Calculated properties

Within r2SCAN+rVV10, the band of the twist of NH2 bonded to two Ir (the lower in wavenumber of 2 such; one mode per cell) at the reacting site after the step N2H4 → NH2* + NH2* (N2H4 dissociates at its N-N bond) on bare Ir(111) (1.0 nm² cell) (remark: such values missed their lab check in r2SCAN+rVV10; the product may have lower forms) is found to have a harmonic vibrational frequency of 781 cm^-1 and a harmonic frequency with H replaced by D of 552 cm^-1. Mg on Zr's site next to N on O's site in monoclinic ZrO2 (P21/c) (charge +2, spin 1/2, on the O site with 3 Zr at a mean 2.09 Å, about C1 symmetry, nucleus: Zr with 7 O at 2.09 to 2.28 Å, 3.31 Å from the atom with the most spin) was studied in r2SCAN on HSE06 geometries (remark: the isotropic part lacks core polarization; in a test radical the isotropic part was over 25% off the all-electron value), where its axial hyperfine parameter b of ⁹¹Zr (defined by A∥ = a + 2b) equals -2.86 MHz.